* lanthanum rhodium silicide (LaRhSi) (P2<sub>1</sub>3, no. 198), tin replacing silicon, 1 in every 8 substituted: DFT (PBEsol) D(E) averaged from about 0.4 eV below to about 0.4 eV above E<sub>F</sub> 0.482 states/eV per atom